Calculated properties

* the gas-phase dissociative ionization e⁻ + AlMe(PH3) → AlMe + PH3⁺ + 2 e⁻: r²SCAN-D4//ωB97X-D3(BJ) (remark: not checked against measurements) thermochemical threshold energy at 0 K 9.82 eV
* gas-phase ion-pair formation e⁻ + 1-C4H8 → CH2CHCH2CH2⁺ (rearranged) + H⁻ + e⁻, parent molecule: 1-butene: r²SCAN-D4//ωB97X-D3(BJ) (remark: not checked against measurements) thermochemical threshold energy at 0 K 10.09 eV
* gas-phase dissociative ionization e⁻ + PhNHMe → C6H6N⁺ (SMILES [NH]c1ccccc1) + CH3 + 2 e⁻, parent molecule: N-methylaniline: r²SCAN-D4//ωB97X-D3(BJ) thermochemical threshold energy at 0 K 10.91 eV
* gas-phase ion-pair formation e⁻ + Cu(NH2)(acac) → Cu(acac)⁺ + NH2⁻ + e⁻, acac: acetylacetonato: ωB97M-V//ωB97X-D3(BJ) (remark: not checked against measurements) thermochemical threshold energy at 0 K 9.41 eV
* gas-phase dissociative electron attachment e⁻ + GaMe2Et → GaMeEt + CH3⁻: CCSD(T)//ωB97X-D3(BJ) (remark: not checked against measurements) thermochemical threshold energy at 0 K 3.20 eV
* gas-phase DI process e⁻ + CF3SO3H → 2e⁻ + SO2(OH)⁺ + CF3, parent molecule: trifluoromethanesulfonic acid: r²SCAN-D4//ωB97X-D3(BJ) (remark: not checked against measurements) thermochemical threshold energy at 0 K 12.21 eV
* gas-phase dissociative ionization e⁻ + Pd(PMe3) → Pd + PMe3⁺ + 2 e⁻: ωB97M-V//ωB97X-D3(BJ) (remark: not checked against measurements; unsure, as CCSD(T) disagrees) thermochemical threshold energy at 0 K 9.52 eV
* F⁺ fragment ion production via e⁻ + TiHF2 → TiHF + F⁺ + 2e⁻ in the gas phase: CCSD(T)//ωB97X-D3(BJ) (remark: not checked against measurements) thermochemical threshold energy at 0 K 23.87 eV